Calculations on TaI2 adsorbed on Al-terminated Al3Ta(110) precovered with 17.2 Al per nm² (1.4 nm² cell) with rev-vdW-DF2 (remark: the surface itself rearranges; an adsorbed state may be short-lived) yield a minimum bond length from adsorbed-species tantalum to surface aluminum of 2.67 Å, a minimum bond length from adsorbed-species iodine to surface aluminum of 2.70 Å and a max. Ta-I bond length (adsorbate) of 3.04 Å.